Computed values

compound; space group; functional; remark; result
orthorhombic PtSiS; No. 29; PET-MAD-S 1.6 (machine-learned potential); -; mean atomic volume 16 Å^3/atom
Pt6Te3Se; R3; r2SCAN meta-GGA; without LO-TO splitting; highest optical phonon frequency at Γ 187 1/cm